Simulation summary

Ca5Ni9P7 [P-6]
functional: r2SCAN meta-GGA
avg. Im ε$_{inter}$ for λ from 800 to 2500 nm: 26